Relaxed structures from a DFT study of Nb on Si's site at the perfect 60° dislocation in Si (Fd-3m)

They can include metastable forms and reference structures, such as a clean host or a free molecule. Learned potentials proposed many of the starting structures, and made any amorphous part.

The defect in the dipole's cell (NbSi575, net moment 1 μB), relaxed in r2SCAN:
576
Lattice="18.2425 -18.9558 -1.0481 21.6862 18.9558 0.6063 0 0 15.3992" pbc="T T T"
Si 25.988 0.349 -0.269
Si 23.824 -0.42 -0.189
Si 17.63 -2.762 -0.063
Si 19.816 -16.202 0.013
Si 22.104 -15.404 0.025
Si 22.266 -5.925 0.048
Si 15.48 -3.597 0.006
Si 22.115 -3.558 -0.035
Si 24.333 -2.753 -0.013
Si 15.471 -15.433 0.069
Si 15.634 -13.082 0.137
Si 22.273 -13.035 0.072
Si 17.841 -12.251 0.09
Si 24.548 -12.272 0.112
Si 17.892 -9.891 0.108
Si 24.597 -9.876 0.108
Si 20.104 -9.085 0.082
Si 13.502 -6.831 0.147
Si 20.053 -6.721 0.051
Si 26.848 -6.649 0.119
Si 15.644 -5.95 0.087
Si 29.109 -3.301 0.12
Si 11.298 -3.179 0.144
Si 13.544 -9.149 0.177
Si 26.853 -9.075 0.166
Si 29.1 -5.756 0.179
Si 11.345 -9.879 0.346
Si 10.89 -0.931 0.331
Si 31.536 -2.608 0.371
Si 32.152 -0.271 0.443
Si 9.129 -6.145 0.482
Si 38.779 -0.424 0.518
Si 34.454 0.406 0.531
Si 6.914 -6.79 0.601
Si 9.143 -3.859 0.588
Si 34.936 2.735 0.729
Si 4.987 -2.748 0.757
Si 30.81 3.86 0.909
Si 33.035 6.771 0.888
Si 5.429 -0.412 0.971
Si 7.705 0.309 1.04
Si 1.133 0.411 0.977
Si 30.819 6.142 1.026
Si 8.399 2.617 1.134
Si 28.604 9.858 1.134
Si 10.842 3.288 1.34
Si 10.842 5.742 1.294
Si 26.464 6.769 1.291
Si 13.089 9.059 1.313
Si 26.412 9.102 1.28
Si 24.302 13.065 1.346
Si 28.68 3.144 1.393
Si 24.489 3.55 1.433
Si 17.679 5.911 1.425
Si 24.315 5.908 1.361
Si 13.096 6.633 1.356
Si 19.892 6.708 1.42
Si 19.838 9.071 1.395
Si 15.343 9.864 1.372
Si 22.05 9.873 1.367
Si 22.096 12.234 1.393
Si 15.388 12.261 1.374
Si 17.662 13.023 1.414
Si 24.454 15.417 1.419
Si 15.626 2.724 1.489
Si 22.324 2.742 1.517
Si 17.834 3.546 1.505
Si 17.824 15.393 1.466
Si 20.111 16.188 1.479
Si 29.241 0.849 1.564
Si 13.976 -0.458 1.672
Si 20.543 -0.416 1.716
Si 27.259 -0.342 1.735
Si 16.115 0.387 1.658
Si 22.721 0.404 1.725
Si 18.751 -15.402 1.949
Si 18.76 -3.567 1.879
Si 25.561 -3.503 1.945
Si 14.378 -2.808 1.926
Si 20.946 -2.763 1.867
Si 16.511 -16.239 1.973
Si 18.928 -13.041 2.004
Si 21.168 -12.239 1.998
Si 21.222 -9.871 2.007
Si 16.802 -9.094 2.039
Si 23.461 -9.081 2.023
Si 16.743 -6.741 2.013
Si 23.426 -6.701 1.985
Si 18.927 -5.927 1.967
Si 25.664 -5.888 2.023
Si 12.365 -3.906 2.048
Si 27.82 -2.644 2.001
Si 14.592 -12.252 2.074
Si 14.62 -9.918 2.099
Si 27.977 -9.923 2.11
Si 30.232 -6.619 2.133
Si 12.437 -6.188 2.124
Si 10.24 -9.161 2.308
Si 32.52 -5.877 2.25
Si 32.643 -3.489 2.29
Si 10.232 -6.861 2.368
Si 34.985 -2.76 2.356
Si 35.479 -0.426 2.445
Si 31.375 0.706 2.446
Si 5.865 -5.966 2.548
Si 8.123 -2.953 2.548
Si 37.753 0.38 2.462
Si 5.936 -3.639 2.648
Si 33.992 3.635 2.685
Si 10.842 -0.897 2.776
Si 31.789 2.981 2.786
Si 34.076 5.96 2.785
Si 2.179 -0.398 2.902
Si 4.47 0.405 2.939
Si 8.563 -0.671 2.961
Si 4.95 2.741 2.996
Si 29.717 6.839 2.987
Si 29.698 9.139 3.04
Si 7.298 3.463 3.061
Si 7.421 5.855 3.093
Si 27.555 6.042 3.225
Si 9.71 6.597 3.196
Si 11.965 9.902 3.219
Si 25.318 9.915 3.202
Si 25.348 12.248 3.247
Si 12.15 2.623 3.32
Si 14.288 5.875 3.301
Si 21.015 5.913 3.346
Si 16.522 6.692 3.338
Si 23.204 6.712 3.29
Si 16.483 9.072 3.306
Si 23.144 9.07 3.278
Si 18.721 9.86 3.32
Si 18.771 12.229 3.335
Si 21.012 13.028 3.328
Si 19 2.747 3.447
Si 25.551 2.773 3.392
Si 14.398 3.493 3.378
Si 21.185 3.555 3.426
Si 27.624 3.716 3.379
Si 21.184 15.389 3.392
Si 23.427 16.22 3.372
Si 12.689 0.304 3.5
Si 17.224 -0.424 3.624
Si 19.389 0.4 3.612
Si 26.099 0.468 3.633
Si 23.929 -0.402 3.665
Si 22.115 -3.558 3.812
Si 17.638 -2.767 3.793
Si 24.332 -2.748 3.833
Si 19.819 -16.2 3.863
Si 15.475 -15.431 3.915
Si 22.102 -15.397 3.873
Si 22.272 -13.031 3.921
Si 17.847 -12.251 3.941
Si 20.105 -9.085 3.931
Si 20.054 -6.72 3.897
Si 15.644 -5.955 3.943
Si 22.268 -5.925 3.896
Si 15.491 -3.601 3.851
Si 11.221 -2.997 3.857
Si 15.639 -13.076 3.98
Si 24.546 -12.269 3.959
Si 17.893 -9.89 3.957
Si 24.595 -9.876 3.957
Si 26.852 -9.079 4.016
Si 26.846 -6.655 3.972
Si 29.101 -5.775 4.037
Si 29.102 -3.329 3.989
Si 13.549 -9.179 4.057
Si 13.515 -6.869 4.051
Si 11.342 -9.899 4.201
Si 31.528 -2.657 4.216
Si 9.138 -6.095 4.32
Si 6.922 -6.75 4.446
Si 9.136 -3.797 4.412
Si 38.792 -0.431 4.376
Si 32.157 -0.34 4.351
Si 34.461 0.402 4.383
Si 5.01 -2.749 4.622
Si 34.935 2.738 4.582
Si 33.023 6.749 4.743
Si 1.122 0.415 4.823
Si 30.807 3.796 4.784
Si 5.525 -0.423 4.863
Si 30.808 6.093 4.869
Si 7.872 0.288 4.978
Si 8.43 2.623 4.995
Si 28.599 9.899 4.984
Si 10.849 5.746 5.149
Si 26.424 6.86 5.108
Si 26.395 9.17 5.115
Si 10.858 3.296 5.199
Si 24.3 5.936 5.217
Si 13.1 6.634 5.208
Si 13.091 9.059 5.164
Si 19.838 9.072 5.244
Si 15.347 9.859 5.225
Si 22.052 9.873 5.212
Si 22.097 12.236 5.242
Si 15.393 12.252 5.229
Si 24.307 13.06 5.198
Si 15.614 2.724 5.334
Si 28.723 2.982 5.314
Si 24.446 3.58 5.303
Si 17.676 5.909 5.275
Si 19.89 6.707 5.268
Si 17.666 13.016 5.266
Si 17.833 15.382 5.321
Si 24.468 15.416 5.279
Si 20.113 16.183 5.329
Si 22.299 2.749 5.368
Si 17.829 3.541 5.352
Si 13.842 -0.503 5.494
Si 20.552 -0.417 5.545
Si 16.008 0.376 5.49
Si 22.716 0.406 5.532
Si 27.259 -0.326 5.64
Si 18.764 -3.572 5.731
Si 20.947 -2.763 5.715
Si 16.518 -16.236 5.822
Si 18.757 -15.404 5.801
Si 23.42 -6.707 5.836
Si 18.934 -5.93 5.818
Si 12.293 -3.735 5.811
Si 25.546 -3.512 5.793
Si 14.38 -2.81 5.763
Si 18.93 -13.043 5.857
Si 14.6 -12.273 5.928
Si 21.169 -12.242 5.851
Si 21.22 -9.874 5.858
Si 16.805 -9.095 5.889
Si 23.459 -9.087 5.874
Si 16.75 -6.74 5.863
Si 12.389 -6.06 5.94
Si 25.656 -5.894 5.875
Si 27.794 -2.645 5.85
Si 14.634 -9.947 5.958
Si 27.977 -9.921 5.961
Si 30.234 -6.624 5.99
Si 10.243 -9.14 6.147
Si 32.523 -5.882 6.103
Si 32.647 -3.494 6.149
Si 10.223 -6.838 6.207
Si 34.991 -2.763 6.206
Si 35.487 -0.43 6.302
Si 37.762 0.381 6.314
Si 31.375 0.66 6.298
Si 5.881 -5.953 6.407
Si 8.185 -2.949 6.422
Si 29.09 0.886 6.4
Si 5.98 -3.624 6.514
Si 34.005 3.629 6.548
Si 31.817 2.947 6.649
Si 34.08 5.954 6.636
Si 2.15 -0.397 6.741
Si 4.425 0.414 6.754
Si 4.945 2.745 6.84
Si 29.71 6.859 6.813
Si 8.766 -0.725 6.918
Si 7.295 3.477 6.902
Si 7.418 5.863 6.939
Si 29.703 9.157 6.875
Si 27.503 6.183 7.033
Si 9.709 6.601 7.046
Si 27.57 3.902 7.105
Si 23.196 6.73 7.145
Si 23.141 9.085 7.132
Si 11.967 9.899 7.072
Si 25.32 9.924 7.067
Si 25.359 12.257 7.106
Si 12.155 2.592 7.179
Si 25.564 2.791 7.223
Si 14.398 3.483 7.233
Si 14.287 5.868 7.154
Si 21.012 5.916 7.198
Si 16.522 6.687 7.191
Si 16.482 9.069 7.16
Si 18.721 9.858 7.172
Si 18.769 12.227 7.191
Si 21.009 13.025 7.18
Si 21.175 15.386 7.246
Si 23.413 16.218 7.217
Si 18.992 2.747 7.298
Si 21.174 3.557 7.281
Si 17.215 -0.421 7.436
Si 12.754 0.279 7.425
Si 19.387 0.398 7.436
Si 23.82 -0.404 7.497
Si 25.96 0.439 7.46
Si 17.629 -2.762 7.636
Si 19.815 -16.205 7.721
Si 22.103 -15.406 7.729
Si 22.263 -5.927 7.748
Si 15.479 -3.597 7.706
Si 22.108 -3.562 7.662
Si 24.316 -2.74 7.679
Si 15.491 -15.435 7.77
Si 15.641 -13.083 7.838
Si 22.273 -13.037 7.775
Si 17.845 -12.251 7.791
Si 24.547 -12.274 7.813
Si 17.893 -9.892 7.808
Si 24.595 -9.879 7.809
Si 20.103 -9.087 7.783
Si 13.502 -6.83 7.845
Si 20.051 -6.724 7.75
Si 26.845 -6.652 7.822
Si 15.644 -5.95 7.787
Si 29.096 -3.31 7.836
Si 11.299 -3.175 7.843
Si 13.544 -9.147 7.876
Si 26.852 -9.079 7.867
Si 29.098 -5.764 7.886
Si 11.345 -9.876 8.043
Si 10.892 -0.927 8.031
Si 31.533 -2.639 8.066
Si 9.13 -6.139 8.182
Si 32.206 -0.33 8.22
Si 6.914 -6.777 8.302
Si 9.144 -3.854 8.288
Si 38.772 -0.425 8.252
Si 34.486 0.394 8.251
Si 34.963 2.727 8.43
Si 4.987 -2.748 8.458
Si 30.796 3.853 8.598
Si 33.032 6.775 8.581
Si 5.428 -0.412 8.673
Si 7.705 0.308 8.74
Si 1.129 0.408 8.694
Si 30.817 6.138 8.695
Si 8.399 2.617 8.834
Si 28.597 9.874 8.836
Si 29.033 0.939 8.855
Si 28.633 3.191 9.009
Si 10.844 3.287 9.04
Si 10.843 5.74 8.995
Si 26.419 6.85 8.99
Si 13.091 9.054 9.015
Si 26.391 9.16 8.985
Si 24.302 13.064 9.049
Si 24.45 3.586 9.135
Si 17.681 5.912 9.127
Si 24.291 5.939 9.068
Si 13.098 6.63 9.057
Si 19.892 6.71 9.121
Si 19.839 9.073 9.096
Si 15.346 9.862 9.079
Si 22.05 9.877 9.067
Si 22.096 12.236 9.094
Si 15.389 12.259 9.089
Si 17.664 13.022 9.122
Si 24.455 15.416 9.122
Si 15.627 2.724 9.191
Si 22.302 2.75 9.218
Si 17.836 3.546 9.208
Si 17.823 15.392 9.186
Si 20.109 16.186 9.188
Si 13.979 -0.457 9.373
Si 20.521 -0.417 9.405
Si 27.174 -0.299 9.408
Si 16.119 0.387 9.359
Si 22.688 0.406 9.399
Si 18.758 -3.57 9.577
Si 25.545 -3.498 9.638
Si 14.38 -2.807 9.626
Si 20.941 -2.762 9.563
Si 16.502 -16.241 9.688
Si 18.744 -15.404 9.656
Si 18.924 -13.043 9.708
Si 21.165 -12.241 9.7
Si 21.219 -9.873 9.708
Si 16.798 -9.098 9.738
Si 23.458 -9.083 9.723
Si 16.74 -6.745 9.712
Si 23.422 -6.703 9.685
Si 18.924 -5.93 9.667
Si 25.656 -5.885 9.722
Si 12.366 -3.904 9.747
Si 27.786 -2.61 9.691
Si 14.581 -12.262 9.77
Si 14.615 -9.925 9.797
Si 27.976 -9.924 9.811
Si 30.23 -6.626 9.836
Si 12.439 -6.186 9.823
Si 10.242 -9.156 10.005
Si 32.512 -5.867 9.961
Si 32.617 -3.472 10.018
Si 31.126 0.703 10.034
Si 10.234 -6.857 10.067
Si 34.964 -2.752 10.068
Si 8.124 -2.951 10.249
Si 35.413 -0.412 10.213
Si 37.713 0.382 10.192
Si 5.866 -5.964 10.252
Si 5.938 -3.637 10.351
Si 31.786 2.926 10.435
Si 33.981 3.611 10.366
Si 10.845 -0.896 10.476
Si 34.064 5.941 10.472
Si 2.184 -0.401 10.61
Si 4.473 0.403 10.643
Si 8.566 -0.67 10.661
Si 4.951 2.74 10.699
Si 29.722 6.842 10.663
Si 29.703 9.142 10.731
Si 7.299 3.462 10.762
Si 7.421 5.854 10.794
Si 27.536 6.114 10.887
Si 9.71 6.596 10.897
Si 11.965 9.898 10.919
Si 25.314 9.929 10.923
Si 12.152 2.623 11.02
Si 27.602 3.811 10.999
Si 14.29 5.874 11.003
Si 16.524 6.69 11.041
Si 23.196 6.73 10.998
Si 16.484 9.07 11.011
Si 23.139 9.083 10.985
Si 18.723 9.858 11.023
Si 18.773 12.227 11.041
Si 25.347 12.257 10.96
Si 21.014 13.026 11.033
Si 25.553 2.796 11.062
Si 14.4 3.491 11.08
Si 21.186 3.56 11.134
Si 21.013 5.917 11.052
Si 21.186 15.387 11.098
Si 23.43 16.217 11.076
Si 12.692 0.304 11.201
Si 19.002 2.748 11.155
Si 17.228 -0.424 11.328
Si 23.879 -0.397 11.336
Si 19.393 0.4 11.316
Si 26.026 0.469 11.301
Si 22.112 -3.557 11.51
Si 17.639 -2.767 11.494
Si 24.325 -2.737 11.53
Si 19.817 -16.2 11.566
Si 15.44 -15.438 11.618
Si 22.1 -15.397 11.574
Si 22.271 -13.031 11.622
Si 17.833 -12.256 11.641
Si 20.1 -9.088 11.631
Si 20.051 -6.723 11.597
Si 15.643 -5.957 11.643
Si 22.264 -5.924 11.595
Si 15.492 -3.602 11.552
Si 11.222 -2.997 11.557
Si 15.621 -13.083 11.68
Si 24.545 -12.269 11.659
Si 17.888 -9.895 11.657
Si 24.593 -9.877 11.656
Si 26.849 -9.078 11.715
Si 26.839 -6.654 11.67
Si 29.088 -5.773 11.728
Si 29.082 -3.329 11.672
Si 13.546 -9.183 11.755
Si 13.515 -6.872 11.75
Si 11.341 -9.908 11.895
Si 31.467 -2.597 11.92
Si 9.139 -6.096 12.02
Si 6.926 -6.756 12.146
Si 9.137 -3.798 12.113
Si 38.786 -0.43 12.082
Si 31.828 -0.218 12.115
Si 34.259 0.425 12.106
Si 5.013 -2.75 12.324
Si 34.889 2.73 12.288
Si 30.845 3.768 12.428
Si 33.02 6.739 12.432
Si 1.119 0.416 12.525
Si 30.811 6.067 12.534
Si 5.532 -0.425 12.563
Si 7.877 0.288 12.678
Si 8.433 2.623 12.695
Si 28.607 9.89 12.682
Si 28.77 2.862 12.75
Si 10.849 5.746 12.849
Si 26.437 6.847 12.812
Si 26.404 9.163 12.829
Si 10.858 3.295 12.899
Si 24.304 5.944 12.917
Si 13.1 6.634 12.908
Si 13.091 9.058 12.864
Si 19.838 9.07 12.948
Si 15.345 9.863 12.926
Si 22.051 9.874 12.921
Si 22.099 12.235 12.947
Si 15.39 12.257 12.932
Si 24.309 13.06 12.91
Si 15.616 2.723 13.038
Si 24.473 3.593 12.983
Si 17.677 5.906 12.979
Si 19.891 6.706 12.974
Si 17.663 13.019 12.967
Si 17.824 15.386 13.024
Si 24.472 15.415 12.985
Si 20.108 16.184 13.03
Si 22.321 2.758 13.073
Si 17.832 3.539 13.058
Si 13.845 -0.504 13.196
Si 27.255 -0.324 13.18
Si 16.012 0.375 13.194
Si 22.727 0.415 13.232
Si 20.561 -0.412 13.256
Si 18.766 -3.571 13.432
Si 20.951 -2.761 13.415
Si 16.499 -16.235 13.519
Si 18.743 -15.404 13.499
Si 21.164 -12.242 13.55
Si 23.421 -6.703 13.535
Si 18.933 -5.931 13.518
Si 12.293 -3.738 13.511
Si 25.553 -3.495 13.488
Si 14.38 -2.812 13.463
Si 27.795 -2.617 13.527
Si 18.923 -13.043 13.555
Si 14.577 -12.285 13.628
Si 21.219 -9.873 13.557
Si 16.798 -9.1 13.589
Si 23.458 -9.085 13.573
Si 16.748 -6.744 13.563
Si 12.389 -6.063 13.639
Si 25.655 -5.884 13.574
Si 14.625 -9.957 13.658
Si 27.976 -9.919 13.659
Si 30.231 -6.617 13.682
Si 10.248 -9.148 13.845
Si 32.514 -5.859 13.796
Si 32.621 -3.463 13.835
Si 10.224 -6.844 13.906
Si 34.971 -2.747 13.899
Si 35.423 -0.405 13.968
Si 37.723 0.386 13.998
Si 5.883 -5.959 14.107
Si 8.185 -2.952 14.122
Si 30.856 0.713 14.146
Si 5.982 -3.629 14.214
Si 33.935 3.602 14.25
Si 34.054 5.931 14.335
Si 2.16 -0.396 14.434
Si 4.431 0.415 14.45
Si 31.734 2.898 14.356
Si 4.948 2.746 14.539
Si 29.761 6.838 14.502
Si 8.766 -0.728 14.619
Si 7.297 3.478 14.601
Si 7.419 5.864 14.638
Si 29.71 9.142 14.571
Nb 28.317 1.382 14.703
Si 27.571 6.134 14.708
Si 9.709 6.603 14.744
Si 27.62 3.834 14.81
Si 23.147 9.077 14.836
Si 11.965 9.905 14.768
Si 25.33 9.907 14.779
Si 25.364 12.245 14.814
Si 12.153 2.591 14.879
Si 25.58 2.758 14.889
Si 14.395 3.482 14.933
Si 14.285 5.867 14.854
Si 21.019 5.913 14.901
Si 16.519 6.687 14.89
Si 23.206 6.722 14.851
Si 16.481 9.067 14.857
Si 18.719 9.857 14.872
Si 18.769 12.225 14.888
Si 21.008 13.024 14.88
Si 21.177 15.385 14.941
Si 23.414 16.222 14.916
Si 19.003 2.746 15.002
Si 21.188 3.553 14.983
Si 17.222 -0.421 15.141
Si 12.752 0.277 15.124
Si 19.399 0.399 15.146
